First-principles data

Calculations on CuAgCrO₄ (I4̄) with PET-MAD-S 1.6 (machine-learned potential) (remark: without LO-TO splitting) yield an ω_max(Γ) of 817 1/cm.
Calculations on ScCr₂B₆ (P6/mmm) with PBEsol yield a bulk modulus of 250 GPa.
With PET-OMat-S (machine-learned potential), we obtain for PuRu (Pm3̄m) (+2.4% strain applied along the [110] axis) (remark: without LO-TO splitting) an ω_max(Γ) of 120 1/cm.
With LAK, we obtain for FeAg₃F₇ (Cmmm) (strained +1.8% in shear between [100] and [001]) a calculated band gap of 0.00 eV.